Simulation summary

1. BiSbSeTe$_2$ (R3m), 2D sheet, 2L: revPBE+D3(BJ) (remark: doubtful) electron affinity χ 4.49 eV